Calculated properties

* AlV in Pmma, no. 51: DFT (r2SCAN) resistivity–mean free path product along the worst axis 24.1 ×10⁻¹⁶ Ω m²
* CsNa2Hg2F7 in I4/mmm: hybrid DFT (HSE06) calculated E_g^dir 4.65 eV, calculated E_gap with SO coupling 2.67 eV, calculated direct band gap with SOC 4.52 eV